With r2SCAN molecular dynamics, we obtain for one impact of a neutral 75 eV Ar atom on fluorinated monoclinic HfO2(-111) surface with 18.3 F atoms per nm² (incident normally, aim point 0.1 Å from the uppermost atom, F, path passing F 1.8 Å above the top at 0.08 Å and Hf at the top at 0.69 Å, slab at 0 K, depth is distance below the host's highest atom, negative above it) (remark: one trajectory, not a mean) a nearest-neighbor distance of the projectile at t = 0.7 fs of 3.22 Å, a nearest-neighbor distance of the projectile at t = 4.1 fs of 2.57 Å, a nearest-neighbor distance of the projectile at t = 7.5 fs of 1.93 Å, a nearest-neighbor distance of the projectile at t = 11.1 fs of 1.36 Å, a nearest-neighbor distance of the projectile at t = 14.6 fs of 1.14 Å and a nearest-neighbor distance of the projectile at t = 16.5 fs of 1.23 Å. With DFT (PBEsol), we obtain for the Ga(Ge)–Li(i) complex in germanium-I (at the measured lattice, charge 0, C3v symmetry, local vibrational mode: the 2nd highest of 2, 2-fold degenerate) a vibrational wavenumber in the harmonic approximation using a cell with 64 sites and a single k point of 348 1/cm. Calculations on an adsorbed bismuth cluster of 5 atoms on clean TaC(100) (most stable structure located, not reacted with the substrate) with r2SCAN+rVV10 (remark: this method missed its lab check) yield a cluster binding energy per atom vs. separated adatoms on the surface (positive = bound) of -0.18 eV, a detachment energy of one atom to an isolated adatom of -0.10 eV, an energy released per atom on forming the adsorbed cluster from free gas-phase atoms (positive if exothermic) of 2.74 eV and a splitting energy into 3-atom + 2-atom adsorbed clusters of 0.12 eV. With HISS, we obtain for the Sc(Al)–H(i) complex in wurtzite aluminium nitride (space group P6_3mc) (spin magnetic moments of 0 and 1 μB in charge states +1 and 0, respectively, metastable in charge state +1) (remark: one charge is never the lowest (negative U)) a mass-weighted lattice relaxation ΔQ between the +1 and 0 charge states of 2.42 amu^½ Å and a maximum displacement of any atom between the q = +1 and q = 0 geometries of 0.98 Å. With rev-vdW-DF2, we obtain for an ordered monolayer of the carboxylic acid C12H24O3 (R-COOH → RCOO* + H*, R = 11-hydroxyundecyl, H* on a surface anion) on bare GaN(10-10) surface (coverage 3.04 molecules nm⁻², 1 per surface cell) (remark: not checked against measurements) a grafting energy per molecule from the vapour onto the ungrafted surface (favourable when negative) of -4.29 eV and an energy change per unit area on reaction of the gas with the uncoated surface (negative if energy is released) of -13.1 eV/nm². With LAK on r2SCAN geometries, we obtain for an In atom (bonded to 5 O; 3.95 Å from the defect) at an O vacancy holding two H (charge +2; as one H on metal and a hydroxyl; the missing O was bonded to 2 In and 2 Zn; nearest metals In at 2.1 Å, Zn at 2.1 Å, Zn at 2.4 Å, In at 2.8 Å and Zn at 3.0 Å) in amorphous In-Zn oxide (In:Zn = 1:2) (remark: such values missed their lab check, which had only other elements; a learned potential made the glass) a ¹¹⁵In NQCC (C_Q) of -237 MHz. With HSE06 on r2SCAN geometries, we obtain for an O atom (neighbours Ga at 1.78 Å (which has 4 O), Ga at 1.81 Å (4 O); 3.04 Å from the defect) at an O vacancy with one H 2.5 Å away (charge -1; as H on metal; the missing O was bonded to 3 Ga; the metals nearest to the vacant site are Ga at 1.1 Å, Ga at 1.6 Å, Ga at 2.5 Å, Ga at 3.1 Å and Ga at 3.4 Å) in Ga2O3 (amorphous) (remark: such values missed their lab check; a learned potential made the glass; metals trap two of the electrons; the sign means little, as η is near 1) a C_Q(¹⁷O) of 5.46 MHz and an EFG asymmetry parameter η of 0.97. With r2SCAN+rVV10//rev-vdW-DF2, we obtain for the reaction N2H4* → NH2NH* + H* on Ir(111) precovered with 1.9 hfac per nm² (1.61 nm² cell, hfac: hexafluoroacetylacetonate) (remark: the same calculation in rev-vdW-DF2 missed its lab check on clean surfaces' barriers; the barrier may be too high, as the path starts above the reactants' lowest state; the clean surface's cell may differ in width) a ΔE_a,app (covered − clean), with gas-phase reference states of -0.18 eV. With HSE06 on r2SCAN geometries, we obtain for an In atom (bonded to 5 O at 2.06 to 2.17 Å) in amorphous In-Zn-O with In:Zn = 2:1 (undefected host, quenched structure no. 4) (remark: such values missed their lab check, which had only other elements; a learned potential made the glass) a ¹¹⁵In NQCC (C_Q) of -154 MHz. With HSE06 on r2SCAN geometries, we obtain for a Zn atom (bonded to 5 O; to 4 O without the defect; 2.36 Å from the defect) at interstitial H (charge -1; as a hydroxyl; nearest metals Zn at 2.4 Å, Zn at 2.4 Å, Zn at 2.6 Å, Zn at 2.8 Å and In at 2.9 Å) in amorphous In-Zn-O with In:Zn = 1:5 (remark: such values missed their lab check; a learned potential made the glass; it may ionize in a larger cell; metals trap two of the electrons, and in HSE06 such forms are almost never as stable as charge +1) a ⁶⁷Zn quadrupolar coupling constant C_Q of -9.5 MHz. Calculations on 4-layer GaS with AbbA CaaC AbbA BccB stacking (stacking listed bottom to top, anions in uppercase) with optB86b-vdW (remark: not checked against measurements) yield a lattice constant set equal to that of the freestanding monolayer of 3.592 Å, a potential step (top vacuum minus bottom vacuum) of -16.0 mV and an out-of-plane polarization P_2D (positive upward) of -0.142 pC/m. With DD-PBE0 on r2SCAN geometries, we obtain for an extra Co atom in amorphous ZrO2 (charge +3, Fermi level at mid-gap, mean over cells' lowest sites) (remark: not checked against measurements; a learned potential made the glass) an E_sol (ref. free Co atom) of -3.67 eV. Calculations on In on Si's site next to Pt on Si's site in diamond cubic Si (space group Fd-3m) (charge 0, spin 1/2, about Cs symmetry, nucleus: Si with 1 Pt at 2.34 Å and 3 Si at 2.34 to 2.35 Å, with the most spin) with DD-PBE0 on HSE06 geometries yield a net spin within the atom's Voronoi cell of 0.185 electrons. Calculations on Re-substituted ZnO (P63mc, Zn-site dopant fraction 2.78%, dopant concentration 1.2×10²¹ cm⁻³) (neutral-dopant supercell, cell held at the pristine r2SCAN lattice, point symmetry 1 at the site, spin-orbit coupling omitted) with TASK on r2SCAN geometries (remark: not checked against measurements; another form is close in energy, and other methods may prefer it; one dopant per cell can't show mixed charge states) yield a host-band free-carrier density normalised to the dopant density of 0.00. Calculations on an H atom (neighbours Ga at 1.57 Å (which has 3 O), Zn at 1.99 Å (4 O); nearest O at 2.41 and 2.82 Å) at an O vacancy holding one H (charge +1; as H on metal; the missing O was bonded to 1 Ga and 2 Zn; nearest metals Ga at 1.8 Å, Zn at 1.9 Å, Zn at 2.1 Å, Zn at 2.9 Å and Ga at 3.3 Å) in amorphous InGaZnO_x (In/Ga/Zn molar ratio 2/1/3) with LAK on r2SCAN geometries (remark: such values missed their lab check, which had only other elements; a learned potential made the glass) yield a ²H quadrupole coupling constant C_Q of 0.090 MHz and an EFG asymmetry parameter η of 0.09. With r2SCAN ΔSCF on HSE06 geometries, we obtain for a Si atom (bonded to 4 N at 1.69 to 1.94 Å; 2.7 Å from the defect's centre; 6.4 Å into the amorphous Si3N4 from the other interface) at an N vacancy (charge +1; 6.2 Å into the amorphous Si3N4 from the interface) in a stack of SiO2 with an underlying Si3N4 layer (remark: atoms' shifts narrowly missed their lab check; one small model of the interface; the frozen core made Si's shifts 12% too large in test molecules) an E_B − ⟨E_B⟩ for Si 2p (average taken inside the amorphous Si3N4 without the defect) of 1.14 eV. With LAK on r2SCAN geometries, we obtain for an In atom (bonded to 4 O; to 5 O without the defect; 2.57 Å from the defect) at an O vacancy (charge +2; the missing O was bonded to 1 In, 1 Ga and 2 Zn; nearest metals Zn at 2.2 Å, Zn at 2.4 Å, Ga at 2.5 Å, In at 2.6 Å and Ga at 3.5 Å) in amorphous InGaZnO4 (remark: such values missed their lab check, which had only other elements; a learned potential made the glass) a ¹¹⁵In NQCC (C_Q) of -353 MHz. With r2SCAN+rVV10//rev-vdW-DF2, we obtain for adsorbed Si(CH3)3(OC(CH3)(CHC(CH3)(O))) on platinum (111) (remark: the same calculation in rev-vdW-DF2 missed its lab check on binding energies) an adsorption Gibbs free energy ΔG_ads(T, p) at T = 200 °C and p = 10 Pa, harmonic approximation of -0.75 eV, an adsorption Gibbs free energy ΔG_ads(T, p) at T = 300 °C and p = 10 Pa, harmonic approximation of -0.42 eV and an adsorption Gibbs free energy ΔG_ads(T, p) at T = 400 °C and p = 10 Pa, harmonic approximation of -0.09 eV. With HSE06 hybrid DFT, we obtain for a single Ni atom adsorbed on a free-standing 2H-MoS2 monolayer at +2% biaxial strain (remark: such values missed their lab check) a charge-state transition level (+/0) referenced to the VBM of 0.82 eV, a charge-state transition level (+/0) under the CBM of 0.93 eV and a defect level ε(+1/0) with respect to the vacuum level of -5.46 eV. With r2SCAN+rVV10//rev-vdW-DF2, we obtain for the bond-breaking step MoO2Br2* → MoO2Br* + bromine adatom on molybdenum (321) with a preadsorbed NH density of 12.6 nm⁻² (surface cell area 1.11 nm²) (remark: the same calculation in rev-vdW-DF2 missed its lab check on clean surfaces' barriers) an E_a,app (from the gas-phase reactant) of -3.98 eV. With r2SCAN meta-GGA, we obtain for F on O's site next to La on Hf's site in HfZrO4 (space group Pc) (polar orthorhombic phase, Hf and Zr in alternate (001) planes, charge 0, on the O site with 2 Hf at 2.04 to 2.13 Å and 1 Zr at 2.17 Å) (remark: such values missed their lab check, which had only other elements) an initial-state chemical shift of the zirconium 3d binding energy for one atom 2.8 Å from the centre of the defect, referenced to the perfect lattice of 0.07 eV and an initial-state chemical shift of the zirconium 3d binding energy for one atom 3.3 Å from the centre of the defect, referenced to the perfect lattice of -0.19 eV. Calculations on a Cl atom (bonded to Si, and to Zn of the surface) of intact adsorbed SiH2Cl2 on hydroxylated w-ZnO(0001) with a bridging OH coverage of 5.6 nm⁻² (coverage = 0.92/nm2) with r2SCAN ΔSCF on r2SCAN+rVV10 geometries (remark: its lab check passed, but had no case like this; the slab has an unscreened polarization field; the slab's own field lowers the top's lines by roughly 0.2 eV against the substrate's; at best metastable, as a reacted form is lower; a bond of the surface opens) yield a Cl 2p3/2 binding energy (referenced to the vacuum level of the adsorbate-free surface, calibrated to one measured line) of 203.10 eV. Calculations on an O atom (bonded to 1 In and 2 Ga; 3.10 Å from the defect) at an O vacancy (charge +2; the missing O was bonded to 1 In and 2 Ga; nearest metals Ga at 1.9 Å, Ga at 2.1 Å, In at 2.4 Å, In at 3.4 Å and In at 3.6 Å) in amorphous In-Ga-O with In:Ga = 1:1 with LAK on r2SCAN geometries (remark: such values missed their lab check; a learned potential made the glass) yield a C_Q(¹⁷O) of 4.53 MHz. Calculations on the Si–N bond-breaking reaction of Si(NH2)3-N(SiH3)2 (a cluster representing silicon nitride) with HF and H3PO4 in water (3 more waters included explicitly, 1 mol dm⁻³ etchant with its components already associated, proceeds associatively) with r2SCAN-D4/SMD//B3LYP-D4 (remark: this method missed its lab check; no saddle was found, so a constrained structure stands in for it) yield a Gibbs energy of the fifth transition state relative to the separated reactants (Si-O forms, 25 °C) of -46.7 kJ/mol.